the product complex of the gas-phase ligand exchange TiHCpCl2 + SiH4 → TiH2CpCl + SiH3Cl, singlet
functional: ωB97X-D3(BJ)
d(Ti–Cl) for the bond broken by the reaction: 4.22 angstrom
Ti-Cl MBO (bond broken on reaction): 0.05
d(Si–H) for the bond broken by the reaction: 1.75 angstrom
Si-H MBO (bond broken on reaction): 0.39
Ti–H separation for the bond created by the reaction: 1.73 angstrom
MBO of the Ti–H bond that forms in the reaction: 0.54

ligand-exchange pathway from Ti(CH3)Cl3 + Zn(C2H5)2 to Ti(C2H5)(CH3)Cl2 + Zn(C2H5)Cl in the gas phase
functional: ωB97X-D3(BJ)
length of the first reactant's titanium–chlorine bond undergoing reaction: 2.17 angstrom
first-reactant Mayer bond order for the Ti–Cl bond that undergoes reaction: 1.15
atomic charge of Ti in the first reactant from Hirshfeld population analysis: 0.45 e
length of the zinc–carbon bond that reacts in the second reactant: 1.96 angstrom
Mayer bond order of the reacting Zn-C bond in the second reactant: 0.97
Hirshfeld charge on Zn in the second reactant: 0.48 e

reactant complex (RC) of the protolysis Ti(CH3)(NH2)Cl2(g) + NH3(g) → Ti(CH3)(NH2)2Cl(g) + HCl(g), in the singlet electronic state
functional: ωB97X-D3(BJ)
d(Ti–Cl) for the bond broken by the reaction: 2.26 angstrom
Ti-Cl MBO (bond broken on reaction): 0.98
d(H–N) for the bond broken by the reaction: 1.02 angstrom
H-N MBO (bond broken on reaction): 0.96
Ti–N separation for the bond created by the reaction: 2.31 angstrom
MBO of the Ti–N bond that forms in the reaction: 0.35

ligand-exchange pathway from TiHCl3 + BH3 to TiH2Cl2 + BH2Cl in the gas phase
functional: ωB97X-D3(BJ)
length of the first reactant's titanium–chlorine bond undergoing reaction: 2.16 angstrom
first-reactant Mayer bond order for the Ti–Cl bond that undergoes reaction: 1.17
atomic charge of Ti in the first reactant from Hirshfeld population analysis: 0.44 e
length of the boron–hydrogen bond that reacts in the second reactant: 1.20 angstrom
Mayer bond order of the reacting B-H bond in the second reactant: 0.98
Hirshfeld charge on B in the second reactant: 0.18 e